Calculated properties

At the DFT-PBEsol level, WC-type RuB (+1% biaxial strain in the (10-10) plane) shows a density of electronic states g(E) within roughly 0.2 eV on either side of the Fermi level of 0.270 states/eV per atom, an average vF of 6.683 10⁵ m/s, a strain energy of 4.366 meV per atom and a direction-averaged in-plane stress σip (positive for tension) of 6.903 GPa.